Simulation summary

| crystal | space group | system | functional | remark | result |
|---|---|---|---|---|---|
| Sr<sub>3</sub>IrN<sub>3</sub> | #176 | substitutional carbon on the nitrogen site, 1 of 12 replaced | DFT-r2SCAN | - | ΔE<sub>sub</sub> 1.36 eV |
| γ-TiAl | P4/mmm | Mn substituting for Al, 1 in 16 | DFT-PBEsol | - | ΔE<sub>sub</sub> 0.63 eV |
| Ba<sub>2</sub>CuZn | #194 | (10-10) slab, film thickness 11.6 Å | DFT-PBEsol | doubtful: the k-mesh, or the interpolation on it, may be too coarse | E<sub>vac</sub> − E<sub>F</sub> 2.61 eV |
| WCoGe | #189 | - | DFT (LDA) | - | magnetic moment 0.18 μ_B/atom |